formula, space group, system, functional, work function [eV]
Hf₄ZrC₂N₃(010) surface, "Imm2, orthorhombic", 6.9-Å-thick slab, DFT-PBE, 2.6
Heusler ScCu2In, Fm-3m, "(110) surface, 4.5 Å film", DFT-PBE, 4.1